DFT results

Crystal & Space group & Case & Theory & Remark & Lowest charge state that is stable [e] \\
\hline
ordered In$_{0.25}$Al$_{0.75}$P & P-43m & Pt$_{In}$ defect, ordered alloy & r2SCAN with HSE06 band edges & - & -2 \\
ordered PbZr$_{0.5}$Ti$_{0.5}$O$_3$ & R3m & Fe$_{i}$ defect & DD-RSH-CAM & a lower state may be missing; a further charge may be stable; this method missed its lab check & 0.00 \\
sphalerite zinc telluride & - & Mo$_{Zn}$ defect & HSE06 & - & -1 \\
c-boron arsenide & - & Au$_{B}$ defect & DD-RSH-CAM & a charge may not be stable & -2 \\
β-silicon nitride & - & Ta$_{Si}$ defect & r2SCAN with HSE06 band edges & a charge may not be stable; the carriers may be the host's own; this method missed its lab check & -4 \\
InAl7N8 & Cm & Pd on Al's site, an ordered alloy, on the 2a site with 4 N neighbours at a mean 1.91 Å & DD-RSH-CAM & - & -3 \\
HfZrO4 & P21 & Rh on Zr's site, an ordered alloy & DD-RSH-CAM & a further charge may be stable & -5 \\
stibnite Sb2S3 & Pnma & Bi on S's site, on the 4c site with 3 Sb neighbours at a mean 2.75 Å & HSE06 & not checked against measurements & -1 \\
ferroelectric lithium tantalate & - & Au$_{Ta}$ defect & r2SCAN with HSE06 band edges & a further charge may be stable & -4 \\
ScAl7N8 & Cm & interstitial Pd, an ordered alloy & r2SCAN with HSE06 band edges & a lower state may be missing; a charge may not be stable; a further charge may be stable & -2 \\
rhombohedral yttrium oxyfluoride & R-3m & Ni$_{i}$ defect & DD-RSH-CAM & a lower state may be missing; a charge may not be stable; a further charge may be stable; this method missed its lab check & -2 \\
orthorhombic tantalum(V) nitride & - & Ir$_{Ta}$ defect, 8f site, 6-fold N coordination, ⟨d⟩ = 2.09 Å & HSE06 & - & -2 \\
cubic scandium oxide & - & Pt$_{Sc}$ defect, Wyckoff 24d, CN = 6 (O), d$_{avg}$ = 2.12 Å & r2SCAN with HSE06 band edges & - & -3 \\
ordered Ga$_{0.75}$Al$_{0.25}$P & P-43m & Ru$_{Ga}$ defect, ordered alloy & r2SCAN with HSE06 band edges & a charge may not be stable & -2 \\